Simulation summary

optPBE-vdW run on Ca2MgNBi (P4/mmm, tetragonal) finished: volume = 21.6 Å³ per atom
PBEsol run on In2Pt2AgCd (P-4m2, tetragonal) finished: lowest optical phonon at the zone centre (negative if imaginary) = 61.59 cm⁻¹
r2SCAN run on alpha2-GaTi3 (remark: without LO-TO splitting) finished: highest zone-center phonon = 297 cm⁻¹
HSEsol run on GaIn2Ag3Pd3Pt3 (Cmm2, orthorhombic) finished: volume = 15.8 Å³ per atom
r2SCAN run on Zn2CdMgBa2Se6 (C2/m, monoclinic), +1.6% (010) biaxial strain, out-of-plane dimension fixed finished: energy relative to the unstrained cell = 3.149 meV/atom, mean in-plane stress, positive in tension = 1.163 GPa
LDA run on ZnSn2SSe2 (P3m1, trigonal) (remark: doubtful: it includes the strain energy of another functional's geometry) finished: formation energy = -0.35 eV per atom
PBEsol+SOC run on Ir2C (Pnnm, orthorhombic) finished: density of states within about 0.2 eV of the Fermi level = 0.529 states/eV per atom
r2SCAN run on RbCsSbF5 (Amm2, orthorhombic), +1.6% (100) biaxial strain finished: lowest optical phonon at the zone centre (negative if imaginary) = 27.19 cm⁻¹, mean electronic relative permittivity = 2.334, long-wavelength refractive index (mean over directions) = 1.528
r2SCAN+D3(BJ) run on BeRbK3P2 (R3m, rhombohedral) finished: theoretical smallest direct gap = 1.686 eV
PBEsol run on cadmium metaborate (Cccm, orthorhombic) finished: elastic Debye temperature = 529.9 K
LDA run on GaNb2SnSb2 (P-4m2, tetragonal) finished: formation energy = -0.33 eV per atom
PBEsol+D3 run on CuAuCa2P2 (P-6m2, hexagonal) finished: density of states within about 0.2 eV of the Fermi level = 0.208 states/eV per atom
HSE06 run on Sn2RbCsO3 (R-3m, rhombohedral), -0.8% (10-10) biaxial strain finished: theoretical smallest direct gap = 1.792 eV, energy relative to the unstrained cell = 0.545 meV/atom, mean in-plane stress, positive in tension = -0.433 GPa
r2SCAN run on CuNaFrPo2 (I-4m2, tetragonal) (remark: without LO-TO splitting) finished: highest zone-center phonon = 220 cm⁻¹
BEEF-vdW run on Ni4LaGe (Cmmm, orthorhombic) finished: density of states within about 0.4 eV of the Fermi level = 0.691 states/eV per atom
HSE06 run on Hg2Mg2Se3Te (R3m, rhombohedral), -1% (11-20) biaxial strain finished: theoretical smallest direct gap = 0.798 eV, energy relative to the unstrained cell = 1.371 meV/atom, mean in-plane stress, positive in tension = -0.741 GPa
OFR2 run on AgInTe2 (I-42d) finished: formation energy = -0.31 eV per atom; vs expt.: formation enthalpy = -123 kJ/mol
optPBE-vdW run on PdNb3 (Pm-3n, cubic) finished: bulk modulus = 184 GPa
r2SCAN+rVV10 run on NiIr (P4/mmm, tetragonal), lattice parameters set to IrRh values finished: theoretical band gap = 0.00 eV
r2SCAN+SOC run on Ga3InP2Sb2 (Pm, monoclinic), -3% [100] uniaxial strain finished: theoretical band gap = 0.00 eV
CHGNet 0.3.0 (machine-learned potential) run on MnP-type vanadium(II) sulfide, -0.5% (001) biaxial strain (remark: without LO-TO splitting) finished: highest zone-center phonon = 409 cm⁻¹
r2SCAN run on ZrAuLi (I4mm), on the lattice of ZrAuCu (remark: doubtful: the average over energy may be far from the value at the Fermi level itself, and can even change the other way) finished: density of states within about 0.2 eV of the Fermi level = 0.456 states/eV per atom
r2SCAN run on LiGeP (R3m, rhombohedral) finished: density = 3.237 g/cm³, mean distance to the nearest neighbour = 2.501 Å, lattice constant a = 3.579 Å, lattice constant c = 15.33 Å, mean distance from the Li site to its 14 nearest neighbours = 3.205 Å
WC run on platinous sulfide (P4_2/mmc, tetragonal) finished: theoretical band gap = 0.43 eV; vs expt.: optical gap = 0.8 eV (tetragonal, B17, polycrystal)
r2SCAN+SOC run on InZnLaCa (F-43m, cubic) finished: volume = 27.9 Å³ per atom
MACE-MPA-0 (machine-learned potential) run on ZrTi3Si4 (Cm), +2% uniaxial strain along [100], other dimensions held finished: lowest optical phonon at the zone centre (negative if imaginary) = 128.1 cm⁻¹
OFR2 run on SnPt6Mg (P4/mmm, tetragonal), lattice parameters set to MgPt6Al values finished: density of states within about 0.2 eV of the Fermi level = 0.635 states/eV per atom
CHGNet 0.3.0 (machine-learned potential) run on Pd3AuW2 (Pmm2, orthorhombic), +2.4% [001] uniaxial strain finished: lowest optical phonon at the zone centre (negative if imaginary) = 42.00 cm⁻¹
AM05 run on NiPd5 (P4/mmm, tetragonal) finished: volume = 13.8 Å³ per atom
Stillinger-Weber (force field) run on HgTe (P42/mnm) finished: lowest optical phonon at the zone centre (negative if imaginary) = 15.55 cm⁻¹
PET-OMat-S (machine-learned potential) run on La2PdCu3 (Pmm2) finished: shear modulus (Hill average) = 15.61 GPa, Young's modulus (Hill average) = 43.64 GPa, Poisson's ratio (Hill average) = 0.398, longitudinal speed of sound in a polycrystal = 3.512 km/s, transverse speed of sound in a polycrystal = 1.448 km/s, elastic Debye temperature = 175.8 K
HSE03 run on Sr5CaAg4Hg2 (C2/m) finished: theoretical band gap = 0.00 eV